formula  symmetry  system  theory  remark  substitutional energy [eV]
Ge7Sn  P3m1, no. 156  P incorporated on the Sn sublattice (PSn), site fraction 1/4  PBE  doubtful: it includes the strain energy of another functional's geometry  0.1
Nb2C  P-3m1  B substituting for C, under -1% of biaxial strain in the (0001) plane, 1 in 9  PBEsol  -  0.7
InGaSeTe  R3m  Bi substituting for Te, 1 in 7  r²SCAN+D3(BJ)-ATM+SOC  doubtful: it includes the strain energy of another functional's geometry  1.4
KBa2AsBr2  Amm2, no. 38  Ca incorporated on the Ba sublattice (CaBa), site fraction 1/8  PBE  -  0.4